Computed values

HSE gives a peroxide O-O bond arising from self-trapping of holes (net charge +2) in amorphous In-Ga-Zn-O with [In]:[Ga]:[Zn] = 1:1:4 (mean of sites at the valence band edge) (remark: a learned potential made the glass; not checked against measurements, and a related check on crystals missed) a (2+/0) thermodynamic transition level below the conduction band edge of 1.72 eV and a (2+/0) thermodynamic transition level above the valence band edge of 0.68 eV.